formula, symmetry, method, remark, formation energy [eV/atom]
Ca2Ag3AuGe2S4Se4, P2, PBEsol+D3, doubtful: it includes the strain energy of another functional's geometry, -0.64
LiBaBi, P4/nmm, DFT-PBEsol, -, -0.88
CePd2Al7In, Cm, DFT-PBEsol, -, -0.48
Pb7S5Se2, P-1, SG4, doubtful: it includes the strain energy of another functional's geometry, -0.49
Ag2ZnSnO4, Pc, DFT-HSE06, -, -0.95
W2Mo3S10, Cm, N12, doubtful: it includes the strain energy of another functional's geometry, -0.86
wolframite-type GaTaO4, P2/c, r²SCAN+D3(BJ), -, -2.71
Ga6Te3SeS2, Cm, PET-OMat-S+D3(BJ) (machine-learned potential), -, -0.45
Hf2Sn, I4/mmm, DFT-r2SCAN, -, -0.33
CaPd4P2, P42/mnm, DFT-r2SCAN, -, -0.79
YScAgCu, P4mm, DFT-HSE06, doubtful: it includes the strain energy of another functional's geometry, -0.27
Sc3RuRh2Ga3, P-62m, BEEF-vdW, doubtful: it includes the strain energy of another functional's geometry, -0.75
HfTi3Ta4Cr4, P2/m, DFT-HSE06, -, 0.40
Cs4Pd2TeSe3, Pm, DFT-PBEsol, -, -0.87
HfZr5GaSb2, Amm2, PET-MAD-S 1.6 (machine-learned potential), -, -0.70
Mg2Zn6Se3STe4, Fmm2, DFT-HSE06, -, -0.84